Hf5Nb3C8 (P4/mmm), +1.5% biaxial strain in the (100) plane, other dimensions held; DFT-LDA; density of states within about 0.4 eV of the Fermi energy: 0.255 states/eV per atom